When a Si vacancy near the interface of nitrided SiO2 on the polar faces of 4H-SiC (6.4 Å into the 4H-SiC from interface 2, the C face, (000-1), of 4H-SiC against nitrided SiO2, at a site bonded to 4 C) is calculated with HSE06 (remark: one site in one model), the net magnetic moment (spin only) in charge state -2 is 2 μB, the minimum C–C distance across the vacancy (q = -2) is 3.33 Å and the maximum Hirshfeld spin moment on a single atom (C), charge state -2 is 0.54 μB.
We ran HSE06 on N_O with an additional H near the a-SiO2/a-InGaZnO4 interface, model 2 (6.4 Å into the amorphous InGaZnO4 from interface 1) (remark: one site in one model) and found that its net magnetic moment (spin only) in charge state +1 is 1 μB and its maximum Hirshfeld spin moment on a single atom (N), charge state +1 is 0.72 μB.
We ran HSE06 on interstitial H near the interface of Al2SiO5 on GaN(0001) (0.3 Å into the GaN from interface 2, the N face, (000-1), of GaN against Al2SiO5, bonded to 1 N at charge +1, bonded to 1 Si at charge -1) (remark: one site in one model) and found that its net magnetic moment (spin only) in charge state -1 is 0.00 μB, its d_min of the H atom (bond to Si, q = -1) is 1.422 Å and its IAO-based partial atomic charge on H at total charge -1 is -0.20 e.
We ran HSE06 on a V_O–F pair near the Al2O3/In0.5Ga0.5As(001) heterointerface, cation-terminated substrate (0.1 Å into the In0.5Ga0.5As from interface 1, the upper cation-terminated (001) face of In0.5Ga0.5As against Al2O3) (remark: one site in one model) and found that its net magnetic moment (spin only) in charge state -1 is 0.00 μB, its d_min of the F atom (bond to Al, q = -1) is 1.730 Å and its IAO-based partial atomic charge on F at total charge -1 is -0.55 e.